DFT results

formula & symmetry & case & method & remark & conduction-band effective mass [m_0] \\
\hline
ordered Al0.8In0.2P0.6Sb0.4 & No. 8 & - & PBEsol & - & 0.36 \\
Si6SnGe5 & P31m & - & PBE & - & 0.12 \\
InGa3Al2P6 & No. 5 & - & r2SCAN+D3(BJ)-ATM & doubtful & 0.37 \\
trisodium antimonate (Na3SbO4) & No. 13 & - & PBE & - & 0.38 \\
ordered GeS0.25Se0.75 & No. 26 & - & rev-vdW-DF2 & - & 0.24 \\
Sn5ZnO6 & Pm & - & PBE+D3(BJ) & - & 0.39 \\
Zn5S4Te & I-4m2 & - & LDA & - & 0.15 \\
MoTeSe & - & two-dimensional (2D) nanosheet & r2SCAN & - & 0.58 \\
Ge2Bi3SbTe8 & Pm & - & rev-vdW-DF2 & - & 0.12 \\
Mg3ZnCd2Te6 & No. 157 & - & PBEsol & - & 0.11 \\
ordered ZnSn0.5Si0.5O3 & No. 146 & - & r2SCAN & - & 0.27 \\
NaAgCl2 & P4/mmm & - & r2SCAN & - & 0.32 \\
kawazulite (Bi2Te2Se) & - & two-dimensional (2D) nanosheet, number of layers: 1 & r2SCAN+D3(BJ) & - & 0.11 \\
Sc3In2GaN6 & No. 156 & - & PBEsol & - & 0.26 \\
ordered MgGe0.5Sn0.25Si0.25N2 & No. 1 & - & optB88-vdW & - & 0.25 \\
WMoTe4 & C2/m & - & PBE & doubtful & 0.42 \\